Formula & System & Theory & Remark & Result \\
\hline
dissociative electron ionisation of an isolated As(O)H molecule into AsO⁺, atomic hydrogen and 2 outgoing electrons & - & PBE0-D3(BJ)//ωB97X-D3(BJ) & not checked against measurements & 0 K thermochemical limit for the reaction 10.90 eV \\
a-Al2O3 (7.2 OH/nm²) & reaction O-H* + SiMe2(C2H4CF3)(NMe2) → O-SiMe2(C2H4CF3)* + HNMe2 (SiMe2(C2H4CF3)(NMe2) = (dimethylamino)dimethyl(3,3,3-trifluoropropyl)silane), 1.11 nm² surface unit cell & ωB97M-V//r2SCAN+rVV10 & r2SCAN+rVV10 missed its lab check on barriers; a higher saddle may lie on the way; one patch of a glass that a learned potential made; the saddle covers only part of the step; the slab has a lower form & energy barrier with respect to the adsorbed state 0.87 eV; transition-state energy relative to the separated reactants -0.72 eV \\
a-InGaZnO4 (cooling rate 3 K/ps) & O atom (bonded to 2 In, 1 Ga and 1 Zn; 3.01 Å from the defect) at an O vacancy holding two H (charge 0; as two H on metals; the missing O was bonded to 2 In and 1 Ga; nearest metals Ga at 1.9 Å, In at 2.0 Å, In at 2.5 Å, Zn at 3.1 Å and Ga at 3.4 Å) & HSE06 on r2SCAN geometries & such values missed their lab check; a learned potential made the glass & oxygen-17 quadrupolar coupling C_Q 3.30 MHz \\
InP & silicon-on-phosphorus substitution, Δμi = 0 for all elements, relative to the elemental phases & HSE06 & not checked against measurements & defect formation energy E^f for a mid-gap Fermi level 1.80 eV; energetically most favorable charge state, Fermi level halfway between VBM and CBM -1 e; defect formation energy of the 0 charge state for EF at the valence band edge 2.21 eV; defect formation energy of the -1 charge state for EF at the valence band edge 2.51 eV \\
gas-phase reaction MeCpH → MeCp + H & MeCpH: 1-methylcyclopentadiene & optB88-vdW//PBE0-D3(BJ) & - & heat of reaction, ΔH, at 298 K 328.5 kJ mol⁻¹ \\
intermediate formed during Y–O scission of the Y2O3 model cluster YF2(H2O)-OY(OH)2(H2O) by aqueous HCl & 3 further explicit waters, etchant at 1 mol/L, its parts already together, a path on which the metal first binds the new group; at this point: with the bond whole and a new group other than water on the metal & ωB97M-V/SMD//B3LYP-D4 & - & Y-O WBO (bond to leaving group) 0.44; IAO net charge q(Y) of the central atom 1.36 e; leaving O atom charge (IAO) -0.84 e; WBI of the newly formed Y–Cl bond 0.61 \\
gaseous MnO3 & name: manganese trioxide & ωB97X-D3(BJ) & - & distance from central Mn to ligand O 1.554 Å; θ(O–Mn–O) 120 deg \\
wurtzite GaN with Mg on 25% of the cation sites and Ti on 25% of the cation sites & stress-free, one quasi-random Ga24Mg12Ti12N48 cell & r2SCAN+rVV10 & - & ECN of Ga 3.9; mean bond length of gallium atoms 1.950 Å; ECN of Mg 3.9; mean bond length of magnesium atoms 2.064 Å; ECN of Ti 3.9; mean bond length of titanium atoms 1.918 Å \\
OH-terminated α-quartz SiO2(0001) with 9.7 geminal OH groups per nm² & ordered monolayer of the silanetriol C11H24O3Si (O-H* + R-Si(OH)3 → O-Si(OH)2R* + H2O, R = undec-10-enyl), grafting density 3.25 molecules/nm², 2 per simulation cell & rev-vdW-DF2 & this kind of calculation missed its lab check; the silanes aren't cross-linked; includes a rearrangement of the surface & d_SAM (top uncoated-surface atom to top adsorbate atom, excl. H) 10.3 Å \\
Si & erbium substitutional, q = +1, Er relaxed off-site, no electron–phonon scattering & r2SCAN + T-matrix and Boltzmann transport & this method missed its lab check on dopants that give free carriers; rough, as its electronic state depends on the k-points; sensitive to a small gap between the defect's levels & lattice contribution to the thermal conductivity at 300 K with 1 × 10¹⁷ defects per cm³ 162 W/m·K; 300 K lattice thermal conductivity at a defect density of 1E18 cm-3 149 W/m·K; 300 K lattice thermal conductivity at a defect density of 1E19 cm-3 109 W/m·K; lattice thermal conductivity κL (300 K, 1e20 defects/cm³) 44.4 W/m·K \\
amorphous InZnO_x (In/Zn = 1/5) & Zn atom (bonded to 4 O; to 5 O without the defect; 2.28 Å from the defect) at an O vacancy (charge 0; the missing O was bonded to 3 In and 2 Zn; nearest metals In at 1.5 Å, Zn at 2.2 Å, Zn at 2.3 Å, In at 2.6 Å and In at 2.6 Å) & r2SCAN & such values missed their lab check; a learned potential made the glass & ⁶⁷Zn NQCC (C_Q) 13.1 MHz; η (EFG) 0.36 \\
intermediate in the aqueous cleavage of the Si-Si bond of Si(OH)2F-SiH3 (a cluster model of silicon) by HF & 3 further explicit waters, etchant at 1 mol/L, associative path; at this point: adduct & B3LYP-D4/C-PCM & - & Si–Si(leaving group) distance 2.348 Å \\